DFT results

compound & symmetry & case & theory & calculated minimum direct band gap [eV] & ΔE vs. the undeformed cell [meV per atom] & mean in-plane normal stress in the tension-positive convention [GPa] \\
\hline
Rb3SbF6 & R3 & under biaxial strain of +2% in the (0001) plane, other dimensions fixed & hybrid DFT (HSE06) & 5.726 & 2.661 & 1.165 \\